DFT results

HSEsol run on tetragonal barium silver arsenide (BaAg2As4) (I4/mmm) finished: mass density = 6.09 g/cm^3, E_hull (compound itself excluded from the hull) = 160 meV per atom
DFT (r2SCAN) run on tetragonal barium lanthanum copper oxide (Ba3La2Cu4O10) (I4mm) finished: mass density = 6.52 g/cm^3, E_hull (compound itself excluded from the hull) = 15 meV per atom, cohesive energy (E_coh) = 5.27 eV/atom
DFT (r2SCAN) run on rhombohedral calcium nickel fluoride (CaNiF6) (R-3) finished: mass density = 4.02 g/cm^3, cohesive energy (E_coh) = 4.17 eV/atom
r2SCAN+U run on monoclinic vanadium technetium oxide (V2TcO5) (C2/c) finished: mass density = 5.41 g/cm^3, E_hull (compound itself excluded from the hull) = 3 meV per atom
r2SCAN+U+rVV10 run on orthorhombic gallium vanadium chloride (GaVCl3) (Cmcm) finished: mass density = 3.05 g/cm^3, E_hull (compound itself excluded from the hull) = 115 meV per atom
DFT (r2SCAN) run on tetragonal TaBaO2F3 (P4/nmm) finished: mass density = 6.85 g/cm^3, E_hull (compound itself excluded from the hull) = 31 meV per atom, cohesive energy (E_coh) = 6.25 eV/atom
DFT (r2SCAN) run on LuNi2Si (Cmcm) finished: mass density = 9.19 g/cm^3, E_hull (compound itself excluded from the hull) = 42 meV per atom, cohesive energy (E_coh) = 5.28 eV/atom, DOS at the Fermi level = 0.53 per eV per atom
DFT-PBE run on Nd2Ru2Al2B (I4/mmm) finished: mass density = 6.68 g/cm^3, E_hull (compound itself excluded from the hull) = 0 meV per atom, DOS at the Fermi level = 0.81 per eV per atom
DFT (r2SCAN) run on tetragonal barium rhodium arsenide (BaRh6As4) (I4/mmm) finished: mass density = 8.82 g/cm^3, E_hull (compound itself excluded from the hull) = -4 meV per atom, cohesive energy (E_coh) = 4.91 eV/atom, DOS at the Fermi level = 0.31 per eV per atom
DFT (r2SCAN) run on tetragonal ordered Cs0.2K0.8F (I4/mmm) finished: mass density = 3.05 g/cm^3, E_hull (compound itself excluded from the hull) = 38 meV per atom, cohesive energy (E_coh) = 3.72 eV/atom
DFT (r2SCAN) run on Ho3Mg3RhAu2 (P-62m) finished: mass density = 9.08 g/cm^3, E_hull (compound itself excluded from the hull) = 25 meV per atom, DOS at the Fermi level = 0.89 per eV per atom
DFT-PBE run on tetragonal sodium hexafluorozirconate (P4_2/mnm) finished: mass density = 2.99 g/cm^3, E_hull (compound itself excluded from the hull) = -17 meV per atom, cohesive energy (E_coh) = 5.08 eV/atom
DFT-PBE run on monoclinic thallium silver telluride (TlAg5Te3) (P2_1/m) finished: mass density = 8.20 g/cm^3, E_hull (compound itself excluded from the hull) = 27 meV per atom, cohesive energy (E_coh) = 2.53 eV/atom, DOS at the Fermi level = 0.02 per eV per atom
DFT (r2SCAN) run on tetragonal europium rhodium hydride (Eu2RhH5) (I4mm) finished: mass density = 6.60 g/cm^3, E_hull (compound itself excluded from the hull) = 9 meV per atom, cohesive energy (E_coh) = 3.34 eV/atom, DOS at the Fermi level = 0.10 per eV per atom
DFT-PBE run on cubic titanium vanadium fluoride (TiVF6) (Fm-3m) finished: mass density = 2.94 g/cm^3, E_hull (compound itself excluded from the hull) = -43 meV per atom, cohesive energy (E_coh) = 5.36 eV/atom
r2SCAN+rVV10 run on tetragonal Fr6Te2BrCl (P4mm) finished: mass density = 5.44 g/cm^3, E_hull (compound itself excluded from the hull) = 37 meV per atom